When polar orthorhombic Hf0.5Zr0.5O2 (space group 29) with cation-site Ca at 6.25% and compensating O vacancies on 3.12% of the O sublattice (fully relaxed, single Hf15Zr15Ca2O62 SQS) is calculated with r2SCAN+rVV10, the mean strain-clamped static permittivity, electronic plus ionic is 22.8, the static dielectric constant for E ∥ a (long axis), clamped cell is 19.9, the low-frequency dielectric constant along [010], clamped cell is 23.3 and the ε33^S (static, polar axis c) is 25.2. We ran r2SCAN+rVV10 on graphene-supported Pd_5 cluster (most stable structure that is 3D or stands on the surface) and found that its closest Pd···Pd contact within the cluster is 2.50 angstrom, its minimum distance to surface C atoms is 2.15 angstrom, its cluster charge by Bader (QTAIM) partitioning is 0.32 e, its total Hirshfeld spin moment of the cluster is 1.8 μ_B and its E_adh (vs. isolated cluster at its as-adsorbed geometry, positive if bound) is 2.21 eV. We ran detailed balance with unit sticking on r2SCAN+rVV10//rev-vdW-DF2 on Cu(dmap)2 adsorbed on Al-terminated θ-CuAl2(001) (dmap: 1-dimethylamino-2-propoxide) (remark: the same calculation in rev-vdW-DF2 missed its lab check on binding energies) and found that its log10 of the desorption rate constant in s⁻¹ at 200 °C is -29.1, its log10 of the desorption rate constant in s⁻¹ at 300 °C is -20.7 and its log10 of the desorption rate constant in s⁻¹ at 400 °C is -14.9. We ran HSE06 hybrid DFT on a vacancy of O in theta-Al2O3 (C2/m) (in its lowest form at each charge) (remark: not checked against measurements) and found that its lowest eigenvalue of the elastic dipole tensor in charge state +2, with the Fermi level at the VBM (positive for lattice expansion) is -0.9 eV, its middle eigenvalue of the elastic dipole tensor, charge state +2, EF at the valence band maximum (positive for lattice expansion) is -0.2 eV and its largest principal value of the elastic dipole tensor in charge state +2 with the Fermi level at the VBM (positive for lattice expansion) is 11.0 eV. We ran transition-state theory on r2SCAN+rVV10 on one NH3 molecule in amorphous organosilicate dielectric (SiCOH) with a CH2 bridge fraction of 0.25 (model composition Si32C16O48H32) (at the bottleneck of one simulation cell, centered 1.92 Å from the nearest atom of the unperturbed glass, shortest guest–host contact H···H 1.93 Å) (remark: not checked against measurements; the glass is a bond-switching model; may hold only below about 10^4 Pa; a lower path may be missing; the top is approximate, as no saddle converged; uncertain by an order of magnitude or more; a real film may be far more permeable) and found that its log10 permeability coefficient (mol m⁻¹ s⁻¹ Pa⁻¹) for that cell at 25 °C, dilute gas is -28.5. We ran ωB97M-V//r2SCAN+rVV10 on the reaction Ge2H6(g) + H* → GeH3* + GeH4(g) (exchange with a surface group; the molecule's Ge atom gives one of its own H atoms to the leaving group, and takes the surface's) at a surface Si atom on H-terminated Si(001)-(2×1) under −1.5% in-plane strain (lateral cell area of 2.29 nm²) (remark: not checked against measurements) and found that its adsorption energy before reaction, E(adsorbed) − E(separated) is -0.47 eV, its energy of the separated products relative to the separated reactants is -0.16 eV, its reaction energy excluding product desorption (separated reactants to adsorbed products) is -0.36 eV and its E_des (product) is 0.20 eV. We ran r2SCAN+rVV10 on an unsupported MgO(110) film (NaCl structure, Fm-3m, 10 cation layers) (bare slab subjected to a biaxial strain of +2%) (remark: not checked against measurements) and found that its mean Bader charge of the cations in cation layer 1, counted inward from the surface and averaged over the two faces is 1.66 e, its mean Bader charge of the cations in cation layer 2, counted inward from the surface and averaged over the two faces is 1.67 e, its mean Bader charge of the cations in cation layer 3, counted inward from the surface and averaged over the two faces is 1.68 e, its mean Bader charge of the cations in cation layer 4, counted inward from the surface and averaged over the two faces is 1.67 e and its mean Bader charge of the cations in cation layer 5, counted inward from the surface and averaged over the two faces is 1.67 e. When one Cl2 molecule in reduced-density amorphous SiO2 (at the bottleneck of one simulation cell, within a ring of 9 Si and 9 O, centered 2.82 Å from the nearest atom of the unperturbed glass, shortest contact Cl···O 2.96 Å) is calculated with transition-state theory on r2SCAN+rVV10 (remark: not checked against measurements; the glass is a bond-switching model; uncertain by an order of magnitude or more; a real film may be far more permeable), the log10 permeability coefficient (mol m⁻¹ s⁻¹ Pa⁻¹) for that cell at 200 °C, dilute gas is -15.2, the log10 permeability coefficient (mol m⁻¹ s⁻¹ Pa⁻¹) for that cell at 400 °C, dilute gas is -15.3 and the log10 permeability coefficient (mol m⁻¹ s⁻¹ Pa⁻¹) for that cell at 900 °C, dilute gas is -15.2. We ran r2SCAN+rVV10 on the reaction In(Me2amd)3* → In vacancy + In(Me2amd)3(g) (Me2amd = N,N'-dimethylacetamidinate) at a top In atom (originally bonded to 3 O and 3 F) on F-terminated bixbyite In2O3(111) (3.4 F nm⁻²) (A = 1.78 nm² per surface cell) (remark: not checked against measurements; a state may be metastable) and found that its energy cost of releasing the etch product from the surface into the gas phase is 3.57 eV. When the complexation equilibrium [MoCl(H2O)5]²⁺ + Cl⁻ ⇌ [MoCl2(H2O)4]⁺ + H2O in water is calculated with ωB97M-V/C-PCM//B3LYP-D4 with no outer waters (remark: the same calculation in ωB97M-V/SMD missed its lab check), the common logarithm of the equilibrium binding constant at 25 °C is 14.2. When Lu2Pd2In (P4/mbm) (r²SCAN geometry) is calculated with LAK, the average Fermi velocity is 5.38 ×10⁵ m/s. We ran HSE06 hybrid DFT on the magnesium interstitial in B-Nb2O5 (C2/c) (chemical potentials referenced to the elemental phases) (remark: a lower state may be missing; not checked against measurements) and found that its defect formation energy with EF halfway between the VBM and CBM is -5.16 eV, its stable charge state q at midgap EF is 2 e and its energy of formation for net charge +2 with the electron chemical potential at the VBM is -9.33 eV. When the surface reaction CH2C(CH2)CO_ads → CH2CCH2_ads + CO_ads over Ru(0001) is calculated with rev-vdW-DF2 (remark: not checked against measurements), the ΔrE for separately adsorbed species is -0.49 eV. When an O atom (bonded to 3 In and 1 Ga; 2.69 Å from the defect) at an O vacancy (charge +2; the missing O was bonded to 2 In, 1 Ga and 1 Zn; nearest metals Ga at 2.1 Å, Zn at 2.4 Å, In at 2.4 Å, In at 2.6 Å and Ga at 3.2 Å) in amorphous oxide with a metal composition of In:Ga:Zn = 2:1:2 is calculated with HSE06 on r2SCAN geometries (remark: such values missed their lab check; a learned potential made the glass), the C_Q (e²qQ/h) of ¹⁷O is 1.86 MHz. When near-interface regular Si-Si bond in SiO2 on Si(001) (0.2 Å into the amorphous SiO2 from interface 2, total charge +1, reaction: Si-H-Si → Si-Si + H on a nearby anion) is calculated with r2SCAN meta-GGA (remark: one path at one site in one model; not checked against measurements), the ETS − EIS is 1.59 eV. When gold at the gallium position in InGaZnO4 (P2/m) (cation-ordered structure, total magnetic moment 1 μB for q = +1 and 0 μB for q = 0) is calculated with DD-r2SCAN (remark: such values missed their lab check), the vertical photoluminescence energy for electron capture at charge +1 is 1.92 eV, the vertical electron photoionization energy of the defect in charge state 0 is 3.74 eV, the vertical optical emission energy, defect to valence band, charge 0 before capture is 0.34 eV and the E_opt (vertical), hole photoionization to the valence band from charge +1 is 2.17 eV. When the cyclo[CH(SiCl)CHCHCHCH](ad) → C5H5(ad) + SiCl(ad) step on the Si termination of hexagonal MoSi2(10-11) is calculated with harmonic transition-state theory on rev-vdW-DF2 (remark: this method missed its lab check on barriers), the log10 of the forward rate constant in s⁻¹ at 200 °C is 3.6, the log10 of the forward rate constant in s⁻¹ at 300 °C is 5.4, the log10 of the forward rate constant in s⁻¹ at 400 °C is 6.6 and the log10 of the reverse reaction rate per site in s⁻¹ at unit coverages and 300 °C is 6.8. We ran transition-state theory on ωB97M(2)//PBE0-D3(BJ) with Lindemann falloff on the gas-phase reaction CH2CHI → C2H2 + HI (remark: the same calculation in ωB97M-V missed its lab check on main-group rates) and found that its log10 of the rate constant in s⁻¹ at 300 °C in 100 Pa of N2 is -11.6. When a Ga atom (neighbours O at 1.86, 1.86 and 1.94 Å; nearest metal Ga at 3.07 Å; 1.73 Å from the defect) with the most spin in its sphere at an O vacancy (charge +1; the missing O was bonded to 2 Ga and 1 Zn; nearest metals Ga at 1.7 Å, Ga at 2.9 Å, Zn at 3.0 Å, Ga at 3.0 Å and Ga at 3.7 Å) in amorphous Ga-Zn-O with Ga:Zn = 1:1 is calculated with LAK on r2SCAN geometries (remark: a learned potential made the glass; this form is never the stable one in HSE06), the integrated s spin density within the atom's PAW sphere is 0.179 electrons, the l = 1 projected spin population in the atom's PAW augmentation sphere is 0.129 electrons and the l = 2 spin population in the atom's PAW augmentation sphere is -0.003 electrons. When an O atom (bonded to 3 In; to 3 In and 1 Ga without the defect; 1.62 Å from the defect) at interstitial H (charge -1; as a hydroxyl; nearest metals Ga at 2.5 Å, In at 2.6 Å, In at 2.8 Å, In at 2.9 Å and In at 3.0 Å) in amorphous In-Ga oxide (In:Ga = 1:1) is calculated with r2SCAN meta-GGA (remark: such values missed their lab check; a learned potential made the glass; metals trap two of the electrons, and in HSE06 such forms are almost never as stable as charge +1; includes a lasting rearrangement of the glass), the C_Q (e²qQ/h) of ¹⁷O is 3.35 MHz and the EFG asymmetry parameter η is 0.64. When a Zn atom (bonded to 3 O; to 4 O without the defect; 1.92 Å from the defect) at an O vacancy (charge 0; the missing O was bonded to 4 Zn; nearest metals Zn at 1.4 Å, Zn at 1.9 Å, Zn at 1.9 Å, Ga at 3.3 Å and Zn at 3.5 Å) in amorphous Ga-Zn-O with Ga:Zn = 1:5 is calculated with HSE06 on r2SCAN geometries (remark: such values missed their lab check; a learned potential made the glass), the ⁶⁷Zn quadrupolar coupling constant C_Q is 9.9 MHz. When B on Si's site next to a vacancy of C in 4H-SiC (P63mc) (4H polytype, charge -1, on the C site with 4 Si at 1.88 to 1.90 Å and the Si site with 4 C at 1.88 to 1.89 Å, atom: Si with 3 C at 1.88 to 1.94 Å, 1.9 Å from the defect) is calculated with PBEsol ΔSCF on r2SCAN geometries (remark: such values missed their lab check; the frozen core may make Si's shifts 10 to 20% too large), the Si 2p binding energy shift with respect to the corresponding site in the pristine bulk is -1.44 eV and the ΔEB(Si 2p) relative to the perfect-crystal Si site average is -1.42 eV. We ran DFT (PBEsol) on Sb substituting for Si at the (101) twin boundary in C54 TiSi2 (one solute atom per 0.80 nm², with a the shortest axis and c the longest) (remark: not checked against measurements) and found that its change in ideal work of separation per segregant atom, Rice-Wang thermodynamic model, segregant at its most favourable site on either fracture surface (negative if embrittling) is -1.92 eV. We ran r2SCAN + a Boltzmann size-effect model on L12 Al3Lu (Pm-3m) ((110) top surface, current along [001], single crystal with fully diffuse surfaces) (remark: not checked against measurements; its bulk resistivity comes from a calculation that missed its lab check) and found that its 295 K resistivity of a square nanowire, 5 nm × 5 nm cross-section is 39.2 uOhm cm, its 295 K resistivity of a square nanowire, 10 nm × 10 nm cross-section is 22.8 uOhm cm and its 295 K resistivity of a square nanowire, 20 nm × 20 nm cross-section is 14.5 uOhm cm. We ran ωB97M-V/SMD//B3LYP-D4 on the first intermediate in the aqueous cleavage of the Ge-N bond of Ge(OH)3-NHGeH3 (a cluster model of germanium oxynitride) by HF2⁻ (3 further explicit waters, etchant at 1 mol/L, associative path; at this point: adduct) and found that its Wiberg bond index of the Ge–N bond to the leaving group is 0.49, its central Ge atomic charge (IAO) is 1.73 e, its intrinsic atomic orbital (IAO) charge of the departing nitrogen is -0.87 e and its Ge-F Wiberg bond order (new bond) is 0.48. When the bimolecular gas-phase insertion step SiCl2 + SiF4 → SiCl2FSiF3 is calculated with transition-state theory with Eckart tunneling on ωB97M-V//ωB97X-D3(BJ) (remark: this method missed its lab check on rates; may be far slower at low pressure), the decadic logarithm of the fraction of reactive collisions in the infinite-pressure limit at 100 °C is -15.5, the decadic logarithm of the fraction of reactive collisions in the infinite-pressure limit at 200 °C is -13.2, the decadic logarithm of the fraction of reactive collisions in the infinite-pressure limit at 300 °C is -11.7 and the decadic logarithm of the fraction of reactive collisions in the infinite-pressure limit at 400 °C is -10.6. We ran DD-PBE0 on HSE06 geometries on the iron interstitial in wurtzite GaN (P63mc) (charge +1, spin 3/2, about C3v symmetry, nucleus: Fe with 3 N at 2.11 Å and 6 Ga at 2.29 to 2.53 Å, part of the defect and with the most spin) (remark: transition-metal guests' couplings missed their lab check; the orbital term is left out, and may be large) and found that its A_iso(⁵⁷Fe) is -15.7 MHz and its axial component T of the ⁵⁷Fe hyperfine tensor (A∥ = a_iso + 2T) is 1.67 MHz. We ran ωB97M-V//ωB97X-D3(BJ) on the electron-attachment-induced cleavage of vapor-phase RuOF into neutral RuO and the atomic fluorine anion (remark: not checked against measurements; a ground state's spin is unsure) and found that its thermochemical onset at 0 K is 1.46 eV. We ran optB88-vdW//rev-vdW-DF2 on the reaction C2H2* → 2 CH* on Si-terminated Mo3Si(110) (remark: not checked against measurements) and found that its ΔrE for separately adsorbed species is 0.40 eV. When an O vacancy in amorphous In-Ga-Zn oxide (In:Ga:Zn = 3:1:2) (168-atom sample no. 2) is calculated with r2SCAN + transition-state theory (remark: a learned potential made the glass; not checked against measurements), the activation energy of diffusion for the defect in the +2 charge state, 100–400 °C is 1.53 eV and the log₁₀(D₀ / cm² s⁻¹) for charge state +2, 100–400 °C is -2.0. We ran ωB97M-V//r2SCAN+rVV10 on Ti(OiPr)4 adsorbed on bare InP(110) (0.51 intact molecules per nm²) (remark: the same calculation in r2SCAN+rVV10 missed its lab check) and found that its adsorption energy, defined as E(adsorbate/surface) − E(surface) − E(free adsorbate) is -2.10 eV. We ran r2SCAN meta-GGA on H replacing O in the TaN(001) / a-SiO2 / TaN(001) stack with 4.0 O atoms per nm² in excess (interface 1, 2.6 Å from the electrode's outermost plane, site bonded to 1 Si and 1 Ta, 8.0×10¹³ /cm²) (remark: one site in one model; only its sign was checked against measurements) and found that its ΔΦe, positive for increasing effective work function is -0.22 eV.